Computed values

Al$_2$ZnGeSb$_4$ (I$\bar{4}$); r2SCAN+rVV10; rigidity modulus: 32 GPa; E: 81 GPa
(100) NbTlI$_3$Br$_2$Cl surface (Cc); r2SCAN+rVV10; surface energy per unit area: 0.18 J/m2
TiPt$_2$O$_6$ (P4$_2$/mnm), temperature: 300, mass of: Pt, mass: 48.0; Boltzmann equation in r2SCAN, with Pt's mass set to 48; relative coherence contribution to the lattice thermal conductivity at 300 K (BTE, r2SCAN, one element's mass changed): 2.16 %; 4-phonon to total scattering rate ratio τ$_{4ph}$⁻¹/τ$_{tot}$⁻¹ for heat-carrying modes with one element's mass rescaled (phonon BTE, r2SCAN, 300 K): 5.8 %; Λ$_{50}$ at 300 K (phonon BTE, r2SCAN, mass of one element changed): 65.7 nm; r2SCAN phonon thermal conductivity in the a direction at 300 K from Boltzmann transport theory with one element's mass artificially altered: 27.29 W/m-K; phonon thermal conductivity along the b axis at T = 300 K from r²SCAN Boltzmann transport calculations with the mass of one atomic species modified: 27.29 W/m-K; r²SCAN Boltzmann transport lattice thermal conductivity κ$_{lat}$ along c at 300 K with an artificial mass for one element: 32.57 W/m-K
KLi3Lu4Si4O16 (P1); r2SCANh; electronic dielectric constant: 2.92; lowest zone-centre optical mode frequency: 43 cm⁻¹; maximum phonon frequency ω$_{max}$ at Γ (with NAC): 1083 cm⁻¹
BeReYB$_3$ (Pbam); DFT-r2SCAN; net magnetic moment μ: 0.00 μ_B/atom
GaSiSe (R$\bar{3}$m); HSE06 with spin-orbit coupling where it matters; electron effective mass m*: 0.17 mₑ
TaNb8O (Fmmm); DFT-r2SCAN; calculated bandgap energy: 0.00 eV
Zn$_2$SiO$_4$ (I$\bar{4}$2d); DFT-r2SCAN; ρ: 4.67 g/cm³; E$_{hull}$ (compound itself excluded from the hull): 16 meV/atom; atomization energy per atom: 4.96 eV per atom; vs measured: Zn2SiO4 (willemite, R-3): density = 4 g/cm³ (specific gravity of mineral)